Simulation summary

PBEsol, at 300 K with vibrations gives Ni2Mn3O8 [C2/m] an atomic volume at 300 K with phonon contributions (PBEsol) of 9.56 Å^3/atom.
PBEsol, at 300 K with vibrations gives C15 Ni2Ca [Fd-3m] an atomic volume at 300 K with phonon contributions (PBEsol) of 14.91 Å^3/atom.